Computed values

According to PBEsol on HSE06 geometries, carbon replacing boron neighboring carbon replacing nitrogen (C_B–C_N) in hexagonal boron nitride (at the measured lattice, charge +1, spin 1/2, about C2v symmetry, nucleus: B with 2 N at 1.43 Å and 1 C at 1.54 Å, 1.54 Å from the atom with the most spin, mean of 2 alike) has an isotropic hyperfine parameter a for ¹¹B of -12.4 MHz, an axial part b of the boron-11 hyperfine tensor (where A∥ = a + 2b) of 0.99 MHz, an e²qQ/h for ¹¹B of 3.73 MHz and a ∫(ρ↑ − ρ↓) dV over the atom's Voronoi cell of 0.011 electrons.